zinc blende indium antimonide, W substitutional on In (W_In), μi = μi(pure element) for every species; rev-vdW-DF2 with HSE06 band edges (remark: an unsure finite-size correction; not checked against measurements); defect formation energy at mid-gap: 3.43 eV; ground-state defect charge for EF − EV = Eg/2: 1 e
InGaZnO₄ (amorphous, low density, 5.24 g/cm³), Ga atom (bonded to 4 O; 3.18 Å from the defect) at interstitial H (charge +1; as a hydroxyl; nearest metals Zn at 2.4 Å, In at 2.6 Å, In at 2.9 Å, In at 3.1 Å and Ga at 3.2 Å); HSE06 on r2SCAN geometries (remark: such values missed their lab check; a learned potential made the glass; the sign means little, as η is near 1); ⁷¹Ga quadrupole coupling constant (C_Q): 14.4 MHz
m-hafnium oxide, H interstitial paired with the H interstitial (Hᵢ–Hᵢ), charge +1, spin 1/2, about C1 symmetry, nucleus: Hf with 7 O at 2.10 to 2.23 Å and 1 H at 2.37 Å, with the most spin; PBEsol on HSE06 geometries (remark: hardly checked against measurements for such a metal; this charge is never the stable one; the orbital term is left out, and may be large; the isotropic part lacks core polarization); isotropic hyperfine coupling constant of ¹⁷⁷Hf: 1.70 MHz; ¹⁷⁷Hf anisotropic hyperfine parameter b (A∥ = a + 2b): 6.26 MHz
2H-MoSe2 (P63/mmc) with P on 2.08% of the Se sites (6.7×10²⁰ cm⁻³), bulk layered crystal, periodic array of neutral dopants, at the undoped r2SCAN+rVV10 lattice, no spin-orbit coupling; r2SCAN on r2SCAN+rVV10 geometries (remark: not checked against measurements); VBM shift upon doping, with host-core alignment: 0.122 eV; spectral weight retained by the valence band edge: 86 %; phosphorus character of the valence band edge: 5.9 %; ΔEC on doping (host-core aligned): 0.032 eV; retained spectral weight at the conduction band minimum (CBM): 98 %; CBM weight on P: 0.2 %
alumina (Al₂O₃) [R3̄c], (011̄2)-oriented surface, corundum structure, 17.4 Å thick slab, O-terminated on both sides, relaxed (1×1) surface cell, cleaved between atomic planes 1.35 Å apart; DFT-r2SCAN (remark: may be a surface state); ionization potential (IP) of the highest occupied state: 6.56 eV
Si(100)-(2×1), with one H on each dimer atom, reaction Si-H* + HfI4 → Si-I* + HfHI3, 1.18 nm² cell, gas at 10 Pa; transition-state theory on r2SCAN+rVV10 (remark: this method missed its lab check on sticking probabilities); Arrhenius activation energy of the reaction from the adsorbed state at 250 °C: 0.98 eV; log10 of the pre-exponential factor for the reaction from the adsorbed state in s⁻¹ at 250 °C: 12.1; log10 of the surface reaction rate constant relative to the adsorbed state, k in s⁻¹, T = 250 °C: 2.6; log10(k_rev/s⁻¹) at 250 °C: 8.2; log10 of the reactive sticking probability at 250 °C: -11.5
SiO₂(101) (α-cristobalite, 4.9 single silanols/nm²), band of the antisymmetric C-H stretch of CH3 bonded to O (4 modes per cell) at the reacting site after the step O-H* + SiPh(OMe)3 → O-SiPh(OMe)2* + MeOH, lateral cell size 1.6 nm²; rev-vdW-DF2 (remark: not checked against measurements; the product may have lower forms); absolute IR intensity A per cell (E-field perpendicular to the surface): 14 km/mol
amorphous Ga-Zn oxide (Ga:Zn = 1:2), O atom (bonded to 1 Ga and 3 Zn; 3.45 Å from the defect) at interstitial H (charge -1; as a hydroxyl; nearest metals Zn at 2.5 Å, Zn at 2.7 Å, Zn at 2.8 Å, Ga at 2.9 Å and Ga at 3.0 Å); HSE06 on r2SCAN geometries (remark: such values missed their lab check; a learned potential made the glass; it may ionize in a larger cell; metals trap two of the electrons, and in HSE06 such forms are almost never as stable as charge +1); ¹⁷O C_Q: -2.57 MHz
the reaction Mo(C2H4)Cp2Cl* → MoCp2Cl* + C2H4* on Mo(110); harmonic transition-state theory on r2SCAN+rVV10//rev-vdW-DF2 (remark: the same calculation in rev-vdW-DF2 missed its lab check on barriers); log10(k1/s⁻¹), forward step, T = 200 °C: 6.7; log10(k1/s⁻¹), forward step, T = 300 °C: 7.8; log10(k1/s⁻¹), forward step, T = 400 °C: 8.6; log10 of the site-normalized backward rate constant in s⁻¹ at unit coverages, 300 °C: 8.0
zinc blende gallium arsenide, C interstitial (Cᵢ), charge 0, spin 1, about Cs symmetry, nucleus: Ga with 1 C at 1.97 Å and 3 As at 2.43 to 2.54 Å, 1.97 Å from the atom with the most spin, the higher in isotropic coupling's size of 2 such; DFT-HSE06 (remark: the isotropic part lacks core polarization); principal value of A(⁶⁹Ga) closest to zero: 73.7 MHz; ⁶⁹Ga principal hyperfine coupling constant (second largest in magnitude): 74.2 MHz; gallium-69 hyperfine parameter along the principal axis of strongest coupling: 86.6 MHz
clean (111) surface of copper, reaction [C6H4N3]* + HfCp(NMe2)3 → NMe2* + [C6H4N3]Hf(C5H5)(NMe2)2* (HfCp(NMe2)3 = (cyclopentadienyl)tris(dimethylamido)hafnium) at a full inhibitor layer of benzotriazole (bound by benzotriazole → C6H4N3* + ½ H2; 4.7 per nm²), supercell area 1.48 nm², p_gas = 10 Pa; transition-state theory on optB88-vdW//r2SCAN+rVV10 (remark: not checked against measurements; a structure isn't fully relaxed; a surface atom is drawn up, over an unknown barrier; from a constrained structure, not a true saddle; the final products' energy is unknown; with estimated vibrations); log10 of the site-normalised net rate (s⁻¹) at 150 °C, parallel reactions not considered: -75.8; log10 of the site-normalised net rate (s⁻¹) at 250 °C, parallel reactions not considered: -62.4; log10 of the site-normalised net rate (s⁻¹) at 350 °C, parallel reactions not considered: -53.2
SF4 adsorbed on β-Si3N4(0001) with 6.0 NH2 and 6.0 NH per nm², coverage 0.67 per nm², intact; ωB97M-V//r2SCAN+rVV10 (remark: not checked against measurements); adsorption energy, negative when adsorption is favourable: -0.45 eV
gaseous GeCl3(OCH2CF3), name: trichloro(2,2,2-trifluoroethoxy)germane; ωB97X-D3(BJ); ZPVE: 1.442 eV
gaseous HfCl(OMe)3; PBE0-D3(BJ); central-atom-to-ligand Hf-Cl distance: 2.370 Å; central-atom-to-ligand Hf-O distance: 1.898 Å; IAO atomic charge at the Hf centre: 1.50 e; Bader partial charge on the Hf centre: 2.62 e
aqueous half-reaction [RuF3(OH)2(H2O)]⁻ + e⁻ ⇌ [RuF3(OH)2(H2O)]²⁻; r2SCAN-D4/SMD//B3LYP-D4 with no outer waters and a literature proton hydration energy (remark: the same calculation in ωB97M-V/SMD missed its lab check; the method's mean absolute error on like measurements is 0.26 V); E° vs SHE: -0.86 V
amorphous In-Ga-Zn oxide (In:Ga:Zn = 4:2:3), O atom (of a hydroxyl; neighbours In at 2.14 Å (which has 5 O), In at 2.22 Å (6 O); H at 0.974 Å; 0.97 Å from the defect) at interstitial H (charge -1; as a hydroxyl; nearest metals In at 2.6 Å, In at 2.7 Å, In at 3.0 Å, Zn at 3.0 Å and In at 3.2 Å); DFT-r2SCAN (remark: not checked against measurements; a learned potential made the glass; metals trap two of the electrons, and in HSE06 such forms are almost never as stable as charge +1; without the cell's charged background, about 0.2 eV higher per unit of positive charge; with the core hole its sign may differ); initial-state oxygen 1s core-electron binding energy minus its mean value in the film without defects: 0.50 eV; initial-state O 1s core-level shift (CLS) from the same atom's binding energy in the pristine structure: 1.10 eV
reaction Ru(acac)2(CO)2(g) + chd(g) → Ru(s) + cyclo[CH2CH2CH2CH2CHCH](g) + 3 C2H4(g) + 6 CO(g), acac: acetylacetonate, chd: 1,3-cyclohexadiene; ωB97M(2) with measured sublimation enthalpies (remark: the same calculation in ωB97M-V missed its lab check); ΔH(298 K) of reaction: 5.33 eV
monoclinic zirconia [P2₁/c], F substitutional on O (F_O), charge 0, spin 1/2, on the O site with 3 Zr at a mean 2.09 Å, about C1 symmetry, nucleus: Zr with 7 O at 2.06 to 2.25 Å, 3.41 Å from the atom with the most spin; PBEsol on HSE06 geometries (remark: hardly checked against measurements for such a metal; much of the isotropic part may be the PAW potential's error; the isotropic part is numerically unsure by about 3 MHz; the orbital term is left out, and may be large; the isotropic part lacks core polarization); isotropic ⁹¹Zr HFCC: -5.07 MHz
reaction Ir(MeCp)(cod)(g) + 4/11 (CH3)3CNH2(g) → Ir(s) + 1.886 cod(g) + 4/11 HCN(g), cod: 1,5-cyclooctadiene; r2SCAN+rVV10//rev-vdW-DF2 (remark: this method missed its lab check, putting depositions too far uphill); reaction energy without zero-point or thermal corrections: 1.02 eV; Gibbs free energy change at 200 °C for gaseous reactants and products each at 1 bar: 0.26 eV; Gibbs free energy change at 300 °C for gaseous reactants and products each at 1 bar: 0.10 eV; Gibbs free energy change at 400 °C for gaseous reactants and products each at 1 bar: -0.05 eV
As in place of one N atom 2.1 Å below the TiN(100) surface; RPBE on rescaled rev-vdW-DF2 geometries (remark: the same calculation in rev-vdW-DF2 missed its lab check on pure metals; reference state: run without spin, though it may be magnetic); energy change on moving the impurity to this site from an equivalent site 4.3 Å below the surface: -0.06 eV
a-In–Ga–Zn–O with cation ratio In:Ga:Zn = 2:2:1, Zn atom (bonded to 4 O at 1.91 to 2.08 Å) (the 2nd highest in coupling of 3 such), sample 1, generated by quenching, no defect introduced; HSE06 on r2SCAN geometries (remark: such values missed their lab check; a learned potential made the glass; the sign means little, as η is near 1); ⁶⁷Zn quadrupolar coupling constant C_Q: -23.4 MHz
NO_ads on platinum (111); rev-vdW-DF2 (remark: this method missed its lab check on binding energies); adsorption free energy in the harmonic approximation at 200 °C and 10 Pa: -0.82 eV; adsorption free energy in the harmonic approximation at 300 °C and 10 Pa: -0.57 eV; adsorption free energy in the harmonic approximation at 400 °C and 10 Pa: -0.32 eV
dissociation of SiF₃* into SiF₂* and F* on Si-terminated hexagonal MoSi₂(101̄1); r2SCAN+rVV10//rev-vdW-DF2 (remark: the same calculation in rev-vdW-DF2 missed its lab check); activation energy from the adsorbed reactant: 0.04 eV
isolated neutral I–Pt atom pair, most stable electronic state found, E = 0 for the dissociated atoms; scalar-relativistic Hartree-Fock (remark: not checked against measurements); interatomic potential energy U(r) at r = 0.9 Å: 538.2 eV; interatomic potential energy U(r) at r = 1 Å: 343.5 eV; interatomic potential energy U(r) at r = 1.1 Å: 219.7 eV